compound & symmetry & theory & index of refraction along a at a wavelength of 589 nm & n$_{b}$(589 nm) & refractive index n$_{c}$ at 589 nm \\
\hline
BaNd$_{2}$NiO$_{5}$ & Immm, no. 71 & r2SCAN+U shifted to the HSE06 gap & 2.09 & 2.08 & 2.12 \\